First-principles data

r2SCAN meta-GGA predicts that a neutral Cl-on-S antisite in Ba3InS4Cl in I4/mcm (36-atom cell) has a total spin moment per cell of 1 Bohr magnetons and a maximum spin magnetic moment on a single atom of 0.212 Bohr magnetons.

DFT (PBEsol) gives a Br_F center in KFeFCl2 in No. 123 (1/6 substitution) a total spin moment per cell of 0.000 Bohr magnetons and a maximum spin magnetic moment on a single atom of 3.308 Bohr magnetons.

r2SCAN+rVV10 gives a Mn_Li center (3-fold site) in Li2TiTeO6 in No. 146 (1/8 substitution) (remark: doubtful: the moment doesn't fit the electron count, so bands are partly filled on this k-mesh) a total spin moment per cell of 4.889 Bohr magnetons and a maximum spin magnetic moment on a single atom of 4.207 Bohr magnetons.

DFT-LDA predicts that a Te_P center (site 2 of 2) in KNaMg2P2 in No. 99 (1/8 substitution) (remark: doubtful: the k-mesh, or the interpolation on it, may be too coarse) has a total spin moment per cell of 0.000 Bohr magnetons and a maximum spin magnetic moment on a single atom of 0.000 Bohr magnetons.

DFT (PBEsol) predicts that a Hf_Sc center in wolframite-type ScNbO4 (1/4 substitution) has a total spin moment per cell of 0.982 Bohr magnetons and a maximum spin magnetic moment on a single atom of 0.193 Bohr magnetons.

HSE06 hybrid DFT gives a Zn_In center in Fr2ScInBr6 in No. 225 (1/4 substitution) a total spin moment per cell of 1 Bohr magnetons and a maximum spin magnetic moment on a single atom of 0.383 Bohr magnetons.

r2SCAN meta-GGA gives a Sb_Se center in KNa4CuO2Se in No. 123 (1/4 substitution) a total spin moment per cell of 1 Bohr magnetons and a maximum spin magnetic moment on a single atom of 0.286 Bohr magnetons.

DFT (PBEsol) gives a Pr_La center (site 1 of 2) in α-La2W2O9 (1/4 substitution) (remark: doubtful) a total spin moment per cell of 2 Bohr magnetons and a maximum spin magnetic moment on a single atom of 1.901 Bohr magnetons.

DFT (PBEsol) predicts that a Ti_Ga center (site 1 of 2) in InGa2Sb3 in No. 9 (1/12 substitution) (remark: doubtful: the moment doesn't fit the electron count, so bands are partly filled on this k-mesh) has a total spin moment per cell of 0.750 Bohr magnetons and a maximum spin magnetic moment on a single atom of 0.642 Bohr magnetons.

AK13 predicts that an Ir_Cu center in stannite Cu2HgSiTe4 in No. 121 (1/8 substitution) (remark: doubtful: the moment doesn't fit the electron count, so bands are partly filled on this k-mesh) has a total spin moment per cell of 1.335 Bohr magnetons and a maximum spin magnetic moment on a single atom of 0.620 Bohr magnetons.

BEEF-vdW gives a Cl_S center in BaCoSO in No. 11 (1/8 substitution) a total spin moment per cell of 1.002 Bohr magnetons and a maximum spin magnetic moment on a single atom of 2.177 Bohr magnetons.

DFT (PBEsol) gives a neutral Tl_i center in TlAlMo2O8 in No. 164 (36-atom supercell) a total spin moment per cell of 1 Bohr magnetons and a maximum spin magnetic moment on a single atom of 0.089 Bohr magnetons.

r2SCAN meta-GGA predicts that a neutral Xe interstitial in CsGdZnTe3 in Cmcm (36-atom cell) has a total spin moment per cell of 42 Bohr magnetons and a maximum spin magnetic moment on a single atom of 7.045 Bohr magnetons.

r2SCAN+rVV10 predicts that Se substituting for Bi in Sr2ZnNBi in P21/m (1 in 6) (remark: doubtful) has a total spin moment per cell of 0.001 Bohr magnetons and a maximum spin magnetic moment on a single atom of 0.002 Bohr magnetons.

DFT (PBEsol) gives N substituting for O (site 5 of 5) in Zn2In2O5 in R3m (1 in 20) a total spin moment per cell of 1 Bohr magnetons and a maximum spin magnetic moment on a single atom of 0.454 Bohr magnetons.

HSE06 hybrid DFT gives a Gd_Cd center in chalcopyrite CdSnAs2 (1/8 substitution) (remark: doubtful) a total spin moment per cell of 7 Bohr magnetons and a maximum spin magnetic moment on a single atom of 7.070 Bohr magnetons.

r2SCAN meta-GGA gives Au substituting for Pt (site 3 of 3) in Pt3SnSeS7 in Cm (8.33% Au) a total spin moment per cell of 1 Bohr magnetons and a maximum spin magnetic moment on a single atom of 0.223 Bohr magnetons.

r2SCAN+D3(BJ)-ATM gives a neutral H vacancy in LaHCl2 in R3m (28-atom cell) a total spin moment per cell of 1 Bohr magnetons and a maximum spin magnetic moment on a single atom of 0.080 Bohr magnetons.

r2SCAN+rVV10 predicts that Sn substituting for Nb in NbOBrI2 in C2 (16.7% Sn) (remark: doubtful) has a total spin moment per cell of 0.236 Bohr magnetons and a maximum spin magnetic moment on a single atom of 0.035 Bohr magnetons.

r2SCAN meta-GGA gives a Br_O center in hexagonal perovskite BaNiO3 (5.56% Br substitution) a total spin moment per cell of 1 Bohr magnetons and a maximum spin magnetic moment on a single atom of 0.424 Bohr magnetons.

DD-RSH-CAM gives a neutral v_Cs center in Cs2AuAs in No. 63 (32-atom supercell) (remark: doubtful) a total spin moment per cell of 1 Bohr magnetons.

DFT (PBEsol) gives a neutral Ga_P center (site 1 of 6) in In5GaP6 in No. 156 (36-atom supercell) (remark: doubtful) a total spin moment per cell of 0.094 Bohr magnetons.

r2SCAN meta-GGA predicts that a neutral v_F center (site 3 of 3) in CsY2F7 in No. 65 (40-atom supercell) has a total spin moment per cell of 1 Bohr magnetons and a maximum spin magnetic moment on a single atom of 0.068 Bohr magnetons.

r2SCAN meta-GGA predicts that a neutral Al_Pb center (site 2 of 2) in NaAlPb2O6 in No. 146 (40-atom supercell) has a total spin moment per cell of 1 Bohr magnetons and a maximum spin magnetic moment on a single atom of 0.232 Bohr magnetons.

DD-r2SCANH predicts that a B_C center (site 3 of 3) in Si3C in No. 146 (1/12 substitution) (remark: doubtful) has a total spin moment per cell of 1 Bohr magnetons.

r2SCAN meta-GGA gives a substitutional vanadium impurity at the Zn site in stannite-type Cu2ZnGeS4 (1/4 substitution) (remark: doubtful: the moment doesn't fit the electron count, so bands are partly filled on this k-mesh) a total spin moment per cell of 2.767 Bohr magnetons and a maximum spin magnetic moment on a single atom of 2.018 Bohr magnetons.

rev-vdW-DF2 gives an As_Se center (site 1 of 3) in MoSSe in No. 156 (8.33% As substitution) (remark: doubtful: the moment doesn't fit the electron count, so bands are partly filled on this k-mesh) a total spin moment per cell of 0.749 Bohr magnetons and a maximum spin magnetic moment on a single atom of 0.101 Bohr magnetons.

r2SCAN meta-GGA predicts that a Te_Cl center (site 3 of 4) in SrCl4 in No. 2 (1/24 substitution) has a total spin moment per cell of 1 Bohr magnetons and a maximum spin magnetic moment on a single atom of 0.477 Bohr magnetons.

DD-r2SCANH predicts that a Cr_Ge center in ZnGeO3 ilmenite (1/8 substitution) has a total spin moment per cell of 2 Bohr magnetons and a maximum spin magnetic moment on a single atom of 2.097 Bohr magnetons.

mTASK gives a neutral Sb vacancy (site 2 of 2) in Al8PAs5Sb2 in Pm (64-atom cell) a total spin moment per cell of 1 Bohr magnetons and a maximum spin magnetic moment on a single atom of 0.189 Bohr magnetons.

optB86b-vdW predicts that a Re_Zr center (4-fold site) in Zr3GeO8 in No. 121 (16.7% Re substitution) has a total spin moment per cell of 3 Bohr magnetons.

r2SCAN meta-GGA gives a Pd_Ag center (site 4 of 4) in Ag4CdGe2S7 in No. 9 (1/8 substitution) a total spin moment per cell of 1 Bohr magnetons and a maximum spin magnetic moment on a single atom of 0.492 Bohr magnetons.